Calculated properties

According to r²SCAN and HSE06, Ag2Cr2SbS6 (C2/m) has a static relative permittivity of 10.6.